Formula & System & Method & Remark & F 1s binding energy (referenced to the vacuum level of the adsorbate-free surface, calibrated to one measured line) [eV] \\
\hline
bare, unpassivated (001) surface of the monoclinic polymorph of HfO2 & F atom (bonded to 2 Hf of the surface; F-surface Hf 2.11 to 2.12 Å) of reacted hexafluorobutadiene (split into C4F4 (on Hf and O) and 2 × F (on Hf)), coverage 0.95 per nm² & HSE06 ΔSCF on r2SCAN+rVV10 geometries & its lab check passed, but had no case like this; the surface is metastable, as it has a lower form; other products may be lower & 690.68 \\